Computed values

## HfO2 in Pca21, N on O's site next to N on O's site, charge +1, spin 1/2, on the O site with 3 Hf at a mean 2.10 Å and the O site with 3 Hf at a mean 2.10 Å, about C1 symmetry, nucleus: O with 4 Hf at 2.11 to 2.25 Å, 3.14 Å from the atom with the most spin
r2SCAN on HSE06 geometries results
remark: the electron may be partly the host's own
¹⁷O quadrupole coupling constant: -0.93 MHz
spin density integrated over the atom's Voronoi cell: 0.007 electrons

## theta-Al2O3 in C2/m, F on O's site next to Mg on Al's site, charge +1, spin 1/2, on the O site with 3 Al at a mean 1.83 Å and the Al site with 6 O at a mean 1.93 Å, about C1 symmetry, nucleus: O with 3 Al at 1.77 to 1.87 Å, 2.63 Å from the atom with the most spin
r2SCAN on HSE06 geometries results
remark: HSE06, which gave the structure, may spread the hole too far
¹⁷O quadrupole coupling constant: 3.19 MHz
spin density integrated over the atom's Voronoi cell: 0.075 electrons